First-principles data

1. monoclinic ordered Mg$_{0.2}$Cd$_{0.2}$Hg$_{0.6}$O (Cm): DFT-PBEsol DOS within ~0.4 eV of E$_F$ 0.139 states/eV per atom
2. triclinic ordered BaSe$_{0.5}$S$_{1.5}$ (P1): DFT-PBEsol (remark: doubtful) effective mass of electrons 0.26 mₑ
3. orthorhombic WSTe (Pmma), sheet, 2 monolayers: HSE06+D3 cleavage energy E$_{cl}$ 0.4 J m-2
4. orthorhombic EuPt$_2$Si$_2$ (Fmmm): DFT-PBEsol lattice constant a 5.596 Å, lattice constant b 6.220 Å, lattice parameter c 9.962 Å
5. orthorhombic TaPd$_2$ (Immm), gold at the palladium position (AuPd), 1 of 18 replaced: DFT-PBEsol ΔE$_{sub}$ 0.3 eV
6. Sr3Pd2Sn3 (C2/m), (010) surface, 4.7 Å film: HSE12s (remark: doubtful: it includes the strain energy of another functional's geometry) surface energy per unit area 0.9 J m-2
7. SnSi3C2Ge2 (P3m1), neutral Si vacancy (site 6 of 6), 48-atom cell: DFT-r2SCAN largest displacement magnitude among host-lattice atoms 0.385 Å
8. rhombohedral Co$_2$AgAl$_4$(11$\bar{2}$0) surface (R3m), 7.0 Å thick layer: DFT-r2SCAN (remark: doubtful) work function 4.2 eV
9. hexagonal TiIr$_3$ (P6$_3$/mmc), vanadium at the titanium position, 1 of 6 replaced: TM (remark: doubtful: it includes the strain energy of another functional's geometry) ΔE$_{sub}$ 0.6 eV
10. hexagonal YCuSi(11$\bar{2}$0) surface (P$\bar{6}$m2), 16.3 Å thick layer: DFT-r2SCAN work function 4.0 eV
11. monoclinic ZnMoF$_6$ (C2/m), sheet, 2 monolayers: HSE03 electron affinity 5.7 eV
12. sudovikovite (PtSe$_2$), silicon at the selenium position (SiSe), 1 of 18 replaced: rMGGAC DOS within ~0.4 eV of E$_F$ 0.110 states/eV per atom
13. orthorhombic IrRhGe$_4$ (Fddd), indium at the germanium position (InGe), 1 of 16 replaced: DFT-r2SCAN DOS within ~0.4 eV of E$_F$ 0.402 states/eV per atom
14. monoclinic TiSe$_2$O$_6$ (P2$_1$/c): DFT-HSE06 onset energy of strong light absorption (abs. coeff. 10/μm) 4.266 eV, 589 nm reflectivity 12.55 %, n(589 nm) 2.097, extinction coefficient k at 589 nm 0.000, n(193 nm) 2.095, extinction coefficient k at 193 nm 0.895
15. Mn5PtNi6 (Pmmm), neutral O interstitial, 24-atom cell: BEEF-vdW DOS within ~0.4 eV of E$_F$ 0.898 states/eV per atom, spin polarisation of the electronic states near the Fermi level 12.33 %, net spin magnetic moment per cell 42.4 μB, largest on-site spin moment 3.398 μB
16. monoclinic La$_2$Fe$_2$P$_2$N(110) surface (C2/m), 3.5 Å thick layer: DFT-HSE06 calculated bandgap 0.0 eV
17. KNaMg2P2 (P4mm), Te substituting for P (site 2 of 2), 1 in 8: DFT-PBEsol (remark: doubtful: the moment doesn't fit the electron count, so bands are partly filled on this k-mesh) net spin magnetic moment per cell 0.777 μB, largest on-site spin moment 0.017 μB
18. cubic CaSiO3 perovskite (Pm-3m): HISS calculated largest spacing between adjacent energy levels near the Fermi level 7.324 eV, calculated highest occupied to lowest unoccupied eigenvalue gap 7.324 eV
19. trigonal Ta$_2$N (P$\bar{3}$1m), scandium at the tantalum position (ScTa), 1 of 18 replaced: HLE17 DOS within ~0.4 eV of E$_F$ 0.347 states/eV per atom
20. AgAuAl2O4 (P-6m2), neutral Ag-on-Al antisite, 32-atom cell, from the pure elements: DFT-PBEsol E$_{form}$ 8.7 eV
21. orthorhombic K$_2$Ag$_2$ZrTe$_4$ (C222): SCAN+rVV10 effective mass of electrons 0.56 mₑ
22. orthorhombic Ca$_5$InSi$_2$ (Fmmm): HISS DOS within ~0.4 eV of E$_F$ 0.447 states/eV per atom
23. Ag3MnP2O8 (P-1): r2SCAN+rVV10 calculated largest spacing between adjacent energy levels near the Fermi level 1.345 eV, calculated highest occupied to lowest unoccupied eigenvalue gap 1.345 eV
24. MgV2O4 (I41/amd), W substituting for V, 1 in 8: DFT-PBEsol DOS within ~0.4 eV of E$_F$ 0.560 states/eV per atom, spin polarisation of the electronic states near the Fermi level 3.30 %, net spin magnetic moment per cell 2.233 μB, largest on-site spin moment 1.466 μB